Sc5Zr4Ag (#123)
functional: r2SCAN
electrons per atom (filled shells, Sc 3d): 1.8
band centre from the Fermi level (filled shells, Sc 3d): -1.07 eV
electrons per atom (filled shells, Zr 4d): 3.3
band centre from the Fermi level (filled shells, Zr 4d): -1.08 eV
electrons per atom (filled shells, Ag 4d): 9.8
band centre from the Fermi level (filled shells, Ag 4d): -5.18 eV

RbTi2Br8 (P-1)
functional: r²SCAN+U+rVV10
site moments (Ti): 0.48 μB

Sr2PuO4 (Pbam)
functional: r2SCAN
electron density of states mass: 21 m_e
effective density of conduction states at 300 K: 2.3e+21 per cm³
distance to the next conduction band of its spin: 0.00 eV
hole mass: 19 m_e
hole density of states mass: 15 m_e
effective density of valence states at 300 K: 1.4e+21 per cm³

NbGe (#198)
functional: r2SCAN
absorption of a small sphere in water (400 to 700 nm): 12 μm²/μm³
absorption of a small sphere in water (700 to 1350 nm): 5.0 μm²/μm³

Pd6Pt3Al (P21/m)
functional: r2SCAN
plasma frequency: 3.49 eV
rms Fermi velocity: 2.53 ×10⁵ m/s
resistivity times mean free path: 12.0 ×10⁻¹⁶ Ω m²
lowest plasma frequency: 3.37 eV
highest plasma frequency: 3.63 eV
resistivity times mean free path along best axis: 10.9 ×10⁻¹⁶ Ω m²

Li2BeGeS4 (#82)
functional: r2SCAN
electron density of states mass: 0.96 m_e
effective density of conduction states at 300 K: 2.4e+19 per cm³
distance to the next conduction band: 0.96 eV
hole mass: 0.87 m_e
hole density of states mass: 0.82 m_e
effective density of valence states at 300 K: 1.9e+19 per cm³

Li2BaPaF8 (#82)
functional: r2SCAN
magnetic moment: 0.08 μB per atom

SrMg10Ag2 (#69)
functional: r2SCAN
permittivity at 633 nm (ε1): -20
permittivity at 633 nm (ε2): 14